Simulation summary

ScIn2AlO6 [C2/m], N substituting for O (3-fold site), 1 in 24 by TM (remark: doubtful: it includes the strain energy of another functional's geometry) → energy of substitution 4.59 eV